TaNi₄ (I4/m) was studied in EAM (force field), where its minimum optical phonon frequency ω_min at the Γ point (imaginary modes negative) equals 164.5 cm⁻¹.
Cs₂USe₄ (I4/mmm) was studied in SevenNet-0 (machine-learned potential), where its minimum optical phonon frequency ω_min at the Γ point (imaginary modes negative) equals 30.63 cm⁻¹.
Within HSE06 hybrid DFT, Nb₂RuAg₃ (P6₃/mmc) is found to have a minimum optical phonon frequency ω_min at the Γ point (imaginary modes negative) of -92.42 cm⁻¹.
Within DFT (PBEsol), Ru₄IrCoSi₂ (P-4m2) is found to have a minimum optical phonon frequency ω_min at the Γ point (imaginary modes negative) of -102.7 cm⁻¹.
Within PET-MAD-S 1.6+D3(BJ) (machine-learned potential), HfZr₂S₃Se₃ (R3) is found to have a minimum optical phonon frequency ω_min at the Γ point (imaginary modes negative) of 61.41 cm⁻¹.
Li₂MgTiS₄ (I-4) was studied in PET-MAD-S 1.6 (machine-learned potential), where its minimum optical phonon frequency ω_min at the Γ point (imaginary modes negative) equals 113.5 cm⁻¹.
Ge₄P₅N₃ (R3) was studied in PET-OMat-S (machine-learned potential), where its minimum optical phonon frequency ω_min at the Γ point (imaginary modes negative) equals 64.58 cm⁻¹.
In₂MnZr₂S₆ (C2/m) was studied in MACE-MPA-0 (machine-learned potential), where its minimum optical phonon frequency ω_min at the Γ point (imaginary modes negative) equals 29.48 cm⁻¹.